Within PBE, a 2D slab of nickelous bromide (lattice fixed to that of NiCl2) is found to have a lowest zone-center optical phonon frequency (negative if imaginary) of 103.2 cm^-1.
Within PBEsol, trigonal Si3Ge2Sn [P3m1, trigonal] ((0001) plane strained biaxially by +2.4%) is found to have a lowest zone-center optical phonon frequency (negative if imaginary) of 53.30 cm^-1.